Calculations on TlVF8 (space group Amm2) (on the lattice of TlNbF8) with DFT-PBEsol yield an onset of strong absorption (10 per μm) of 3.089 eV, a reflectance at 589 nm of 13.37 %, a refractive index at 589 nm of 2.153, an extinction coefficient at 589 nm of 0.019, a refractive index at 193 nm of 1.382 and an extinction coefficient at 193 nm of 0.733.

With DFT-r2SCAN, we obtain for Ag2HgS2Se2Sn (space group Cm, No. 8) an energy relative to the Fmm2 order of -0.870 meV/atom.

With DD-r2SCANH, we obtain for NaCuSe (space group Cmme) (+1% biaxial strain in the (001) plane) a calculated band gap of 3.42 eV.

Calculations on B6NP5 (space group Pmm2, No. 25) ((001) in-plane biaxial strain of +1.5%) with DFT-HSE06 yield a calculated smallest direct gap of 1.668 eV, a median energy of the optical transitions of 7.452 eV, an energy relative to the unstrained cell of 6.176 meV/atom and a mean in-plane stress, positive in tension of 6.270 GPa.

With SOGGA11, we obtain for GeSc2Se (space group Cmcm, No. 63) (lattice fixed to that of Sc2SiSe) a density of states within about 0.2 eV of the Fermi level of 0.508 states/eV per atom.

Calculations on scandium bismuth sulfide (ScBiS2) (space group C2/c, No. 15) with DFT-r2SCAN yield a volume of 24.8 Å³/atom.

With DFT (LDA), we obtain for Sc4Rh3Cu intermetallic (space group P4/mmm, No. 123) a volume of 15.8 Å³/atom.

Calculations on lithium bismuth oxide (Li3BiO4) (space group I4/mmm, No. 139) with PBEsol+U yield a calculated band gap of 0.96 eV.

With DFT-r2SCAN, we obtain for Ce2Co2GeH2Si (space group P4mm, No. 99) a calculated band gap of 0.00 eV.

Calculations on Ge3O8Pb (space group C2/m, No. 12) with SCAN yield a calculated smallest direct gap of 0.827 eV.

Measurements on SiC (3C, F-43m) find a smallest direct gap of 5.8 eV (X5v-X1c critical point transition, assigned with band calculation, reflectivity). With DFT (LDA), we obtain for 15R-SiC (space group R3m) a calculated smallest direct gap of 3.227 eV.

With PET-OMat-S (machine-learned potential), we obtain for MnRu5Co6 intermetallic (space group Cmmm, No. 65) an energy of formation of 0.14 eV/atom.

With HSE06+D3, we obtain for CBr3F (space group Pnma) (at 6 GPa) a calculated smallest direct gap of 4.705 eV.

With WC, we obtain for F6GeLiRb (space group P312, No. 149) an onset of strong absorption (10 per μm) of 6.979 eV, a reflectance at 589 nm of 2.971 %, a refractive index at 589 nm of 1.417, an extinction coefficient at 589 nm of 0.000, a refractive index at 193 nm of 1.604 and an extinction coefficient at 193 nm of 0.006.

Calculations on Mn3S2Se (space group P63mc, No. 186) with DFT-r2SCAN yield a largest spin moment on one atom of 4.492 μB.

With DFT-PBEsol, we obtain for Ge4Se5Sn (space group C2/m, No. 12) (-0.5% [100] uniaxial strain) an energy relative to the unstrained cell of 0.148 meV/atom and a uniaxial stress, positive in tension of -0.375 GPa.

Calculations on strontium bismuth oxide (SrBiO3) (space group C2/m, No. 12) with DFT-r2SCAN yield a median energy of the optical transitions of 3.856 eV.

With DFT-r2SCAN, we obtain for VMnFeMg intermetallic (space group P4/nmm, No. 129) (remark: doubtful) a density of states within about 0.4 eV of the Fermi level of 0.674 states/eV per atom, a spin polarisation near the Fermi level of -20.98 %, a largest spin moment on one atom of 3.658 μB and an energy relative to the F-43m order of -30.98 meV/atom.

Calculations on AlNb3 (space group Immm) with MS1 yield a volume of 17.5 Å³/atom.

With DFT-HSE06, we obtain for magnesium mercury tin oxide (MgHgSn2O6) (space group R3, No. 146) a calculated band gap of 2.68 eV.

With DFT (LDA), we obtain for calcium zinc oxide (CaZn2O3) (space group P3m1, No. 156) (under 12 GPa) a calculated smallest direct gap of 1.308 eV.

With DFT-r2SCAN, we obtain for AuIO2Sr2 (space group R-3m, No. 166) a density of 5.886 g/cm³, a mean distance to the nearest neighbour of 2.399 Å, a lattice constant a of 4.135 Å, a lattice constant c of 30.36 Å and a mean distance from the Sr site to its 3 nearest neighbours of 2.445 Å.

Calculations on SiCl3 (space group R-3) with vdW-DF2 yield a bulk modulus of 13 GPa.

Calculations on Co4Ga3Al intermetallic (space group R-3m, No. 166) (under 1.5 GPa) with DFT-r2SCAN yield a lattice constant a of 4.004 Å, a lattice constant c of 19.62 Å, a density of 8.629 g/cm³, a mean distance to the nearest neighbour of 2.441 Å, a shortest distance from Co to its first shell of neighbours of 2.432 Å and a longest distance from Co to its first shell of neighbours of 2.474 Å.